Simulation summary

crystal	space group	system	functional	remark	result
Ni2AlP	P21/c	-	r²SCAN	-	density of states within about 0.4 eV of the Fermi level 0.303 states/eV per atom
AuBiCuIn	P3m1, trigonal	C_i^0, supercell of 36 atoms	r²SCAN+SOC	-	density of states within about 0.4 eV of the Fermi level 0.344 states/eV per atom
AlCo4Cu7	Cm, monoclinic	Va_Co^0 (next to 1 Al, 4 Co and 7 Cu), supercell of 36 atoms	GGA-PBEsol	-	density of states within about 0.4 eV of the Fermi level 0.807 states/eV per atom; spin polarisation near the Fermi level -53.30 %; net spin moment of the cell 14.62 μB; largest spin moment on one atom 1.502 μB
Hf2N4NbZr	P4/mmm, tetragonal	Nb_Zr^0, supercell of 32 atoms	optPBE-vdW	-	density of states within about 0.4 eV of the Fermi level 0.391 states/eV per atom
Mn2Ni7Y3	C2/m, monoclinic	-	SOGGA11	-	density of states within about 0.4 eV of the Fermi level 0.965 states/eV per atom; spin polarisation near the Fermi level -10.96 %; largest spin moment on one atom 2.725 μB
GaIr4La2Si3	P-4m2, tetragonal	Va_Si^0 (5-fold site), supercell of 30 atoms	GGA-PBEsol	-	density of states within about 0.4 eV of the Fermi level 0.500 states/eV per atom
AsLa12PS10	C2/m, monoclinic	-	r²SCAN	-	density of states within about 0.4 eV of the Fermi level 0.481 states/eV per atom; energy of mixing from La6PS5 and La6AsS5 in the C2/m structure 0.186 meV/atom
C3MoTi2W	P1, triclinic	-	HSEsol	-	density of states within about 0.4 eV of the Fermi level 0.283 states/eV per atom
Ni4O5Zn	C2/m, monoclinic	Zn_Ni^0 (site 1 of 2), supercell of 30 atoms	GGA-PBEsol	not the ground state; doubtful: the moment doesn't fit the electron count, so bands are partly filled on this k-mesh	density of states within about 0.4 eV of the Fermi level 0.483 states/eV per atom; spin polarisation near the Fermi level -15.58 %; net spin moment of the cell 19.52 μB; largest spin moment on one atom 1.477 μB
La2MgY	C2/m, monoclinic	-	v2-sregTM	-	density of states within about 0.4 eV of the Fermi level 1.269 states/eV per atom
CoP2W	P63/mmc, hexagonal	Al_Co, substituted fraction x = 1/8	SCAN	-	density of states within about 0.4 eV of the Fermi level 0.367 states/eV per atom
AuBa5Rh2	Fmmm, orthorhombic	Rh_i^0, supercell of 32 atoms	r²SCAN	-	density of states within about 0.4 eV of the Fermi level 0.631 states/eV per atom
Pt2Rh	I4/mmm, tetragonal	Va_Rh^0, supercell of 27 atoms	r²SCAN	-	density of states within about 0.4 eV of the Fermi level 1.426 states/eV per atom
pyrite-type palladium diselenide	-	Mn_Pd, substituted fraction x = 1/8	MVS	-	density of states within about 0.4 eV of the Fermi level 0.597 states/eV per atom
Ba2CuGa7	C222, orthorhombic	Sn_Ga (site 1 of 5), substituted fraction x = 1/21	r²SCAN	-	density of states within about 0.4 eV of the Fermi level 0.320 states/eV per atom
Al3IrMo3Pt	R3, rhombohedral	-	GGA-PBEsol	-	density of states within about 0.4 eV of the Fermi level 0.820 states/eV per atom